antimony arsenide (space group No. 160), (11-20) face, 18.3 Å film by PBEsol+D3(BJ) (remark: doubtful: it includes the strain energy of another functional's geometry) → surface energy σ 0.97 J/m2
ordered AlP0.5As0.5 (space group No. 156), (11-20) face, 5.9 Å film by PET-MAD-S 1.6 (machine-learned potential) → surface energy σ 0.86 J/m2
FeCoNi (space group Imm2), (100) surface, 4.8 Å film by MEAM (force field) → surface energy σ 2.17 J/m2
L12 TiPd3 (space group No. 221), (111) face, 4.5 Å film by MACE-MPA-0 (machine-learned potential) → surface energy σ 1.40 J/m2